Simulation summary

r2SCAN predicts that a substitutional Li impurity at the Ga site (LiGa) in wurtzite gallium nitride (μ$_{tot}$(q = -1) = 1 μB, μ$_{tot}$(q = -2) = 0 μB) (remark: such values missed their lab check) has a 1D effective phonon energy ħΩ, charge -1, -1/-2 CCD of 30 meV, a relaxation energy in charge state -2, from the equilibrium geometry of charge state -1 of 0.56 eV, a Huang-Rhys parameter for charge state -2, from the relaxed geometry of charge state -1 of 11, a 1D effective phonon energy ħΩ, charge -2, -1/-2 CCD of 44 meV and an emission linewidth at 0 K for electron capture by the -1 charge state of 0.44 eV.